Computed values

MgZnO2 (Pmc21) with In on 12.5% of the Mg sites (2.6×10²¹ cm⁻³) (ordered alloy, periodic array of neutral dopants, at the undoped r2SCAN lattice, no spin-orbit coupling) was studied in LAK on r2SCAN geometries (remark: not checked against measurements), where its number of free electrons per dopant equals 1.
perovskite-type SrTiO₃ in which sodium replaces 1 of the strontium atoms and niobium replaces 1 of the titanium atoms in 8 formula units (a single stress-free quasirandom cell with Cm symmetry, pseudocubic lattice constants a ≤ b ≤ c) was studied in LDA (remark: the same calculation in r2SCAN+rVV10 missed its lab check; the cell is polar, so this may be a frozen ferroelectric's response; omits the quantum motion that keeps real SrTiO3 non-polar), where its soft-mode frequency along a equals 80 cm-1, its soft-mode frequency along b equals 27 cm-1, its soft-mode frequency along c equals 27 cm-1, its soft-mode share of the ionic permittivity along a equals 0.15, its soft-mode share of the ionic permittivity along b equals 0.14 and its soft-mode share of the ionic permittivity along c equals 0.14.
Within detailed balance with unit sticking on optB88-vdW//rev-vdW-DF2, SiCl₃CH₃ adsorbed on the Si/Ti termination of Ti₅Si₃(0001) (remark: the same calculation in rev-vdW-DF2 missed its lab check on binding energies; the program warned about an electronic state) is found to have a log10 of the desorption rate constant in s⁻¹ (200 °C) of 6.0, a log10 of the desorption rate constant in s⁻¹ (300 °C) of 7.9 and a log10 of the desorption rate constant in s⁻¹ (400 °C) of 9.1.
Within rev-vdW-DF2//r2SCAN+rVV10, the etch step (*C)2(*CH)CH + HCl(g) → (*C)(*CH)CHCl + *CH (HCl breaking the C-C back bond) on diamond(100)-(2×1), with one H on each dimer atom (simulation box with 1.01 nm² in-plane area) (remark: r2SCAN+rVV10 missed its lab check on barriers) is found to have an activation barrier (from the adsorbed state) of 3.80 eV, a transition-state energy (relative to the separated reactants) of 3.67 eV, a reverse barrier of 0.32 eV and an overall barrier (largest rise from any state to a later one) of 3.80 eV.
An O atom (bonded to 1 In and 3 Zn; 2.85 Å from the defect) at an O vacancy (charge 0; the missing O was bonded to 2 In and 1 Zn; nearest metals Zn at 1.6 Å, In at 1.7 Å, In at 1.8 Å, In at 3.3 Å and Zn at 3.6 Å) in amorphous oxide of In and Zn in the atomic ratio 1:2 was studied in HSE06 on r2SCAN geometries (remark: such values missed their lab check; a learned potential made the glass), where its quadrupole coupling C_Q of ¹⁷O equals -1.24 MHz.
Within HSE, iron replacing silicon (Fe(Si)) in zinc-blende Si₀.₅Ge₀.₅ in No. 216 (atomically ordered alloy, global-minimum geometry for each charge state q) (remark: the spin is unsure; not checked against measurements) is found to have a transition level above valence band (0/-1) of 0.19 eV, a pressure coefficient of the transition level's height above the valence band (0/-1) of 3 meV/GPa and a pressure coefficient of the transition level's depth below the conduction band (0/-1) of -21 meV/GPa.
Ir(acac)3 adsorbed on Ir(211) precovered with 5.5 NH per nm² (1.82 nm² cell, acac: acetylacetonate) was studied in r2SCAN+rVV10//rev-vdW-DF2 (remark: the same calculation in rev-vdW-DF2 missed its lab check on clean surfaces; the layer rearranges into a higher form than its reference, and a lower one may exist; the search may have missed a lower arrangement of the layer), where its adsorption energy (negative if bound) equals -2.04 eV and its change in adsorption energy from the clean surface (positive if weaker) equals 1.95 eV.
Within r²SCAN, an O atom (bonded to 1 Ga and 2 Zn; 3.70 Å from the defect) at an O vacancy holding one H (charge +1; as H on metal; the missing O was bonded to 2 Ga and 1 Zn; nearest metals Zn at 1.9 Å, Ga at 2.0 Å, Ga at 2.4 Å, Zn at 3.2 Å and Ga at 3.3 Å) in amorphous Ga-Zn oxide (Ga:Zn = 1:2) (remark: not checked against measurements; a learned potential made the glass; without the cell's charged background, about 0.2 eV higher per unit of positive charge; with the core hole its sign may differ) is found to have an initial-state O 1s binding-energy shift (relative to its element's mean in the defect-free film) of 0.05 eV and an initial-state O 1s binding-energy shift (relative to the same atom without the defect) of -0.03 eV.